formula; symmetry; case; method; remark; result
PbGeSi6; No. 38; -; PET-OMat-S (machine-learned potential); -; "VRH shear modulus G 41.20 GPa; modulus of elasticity (Hill average) 103.0 GPa; VRH Poisson's ratio 0.250; polycrystalline P-wave velocity 5.525 km/s; shear sound speed (polycrystalline) 3.190 km/s; Debye temperature from elastic constants 370.8 K"
GaRuSc; No. 189; -; HSE06; -; E_f -0.76 eV per atom
PtNiW2; No. 47; cell parameters taken from W2RuPt; r2SCAN+rVV10; -; "density of states within about 0.2 eV of the Fermi energy 0.839 states/eV per atom; average vF 3.216 10⁵ m/s"
Al3InP4; No. 115; at p = 2 GPa; evGW0@r2SCAN; -; computed Eg (direct) 2.399 eV
CsNO2; No. 44; -; Hartree-Fock; -; cell volume per atom 28.1 Å³/atom
MgSe; No. 136; biaxially strained by +1.6% in the (100) plane; PBEsol+D4; -; "energy relative to the unstrained structure -1.796 meV atom⁻¹; half-trace of the in-plane stress tensor (compression negative) 0.005 GPa"
CsVSe2; C2/c; -; r²SCAN; -; cell volume per atom 35.0 Å³/atom
K2Lu4TaNbO12; Cm; -; HSE06; doubtful; me* 2.68 mₑ
InB3N2As2; No. 38; -; MACE-MPA-0 (machine-learned potential); -; E_f 0.15 eV per atom
YSeF; No. 187; -; PBEsol; -; n_avg (long-wavelength limit, mean over directions) 2.613
In5As3S2O; No. 25; -; SOGGA; doubtful: the cell and its end members may not have kept one structure; enthalpy of mixing ΔH_mix from the Pmm2 end members In5As3S3 and In5As3O3 -6.524 meV atom⁻¹
FeMn3Sc2; No. 166; -; r²SCAN; -; net magnetic moment μ 0.67 μB/atom